Computed values

PBEsol gives Heusler GeMnRh2 (Fm-3m, cubic) a mean current spin polarization ⟨P⟩ (e-ph scattering only) of 47 %, a maximum spin polarization of the phonon-limited current over all directions of 47 %, a magnitude of the mean phonon-limited current spin polarization of 47 % and a phonon-limited resistivity along the most conductive direction at 300 K of 23.58 uOhm cm.
PBEsol predicts that L10 FeNi (P4/mmm) has a mean current spin polarization ⟨P⟩ (e-ph scattering only) of 75 %, a maximum spin polarization of the phonon-limited current over all directions of 77 %, a magnitude of the mean phonon-limited current spin polarization of 75 % and a phonon-limited resistivity along the most conductive direction at 300 K of 2.64 uOhm cm.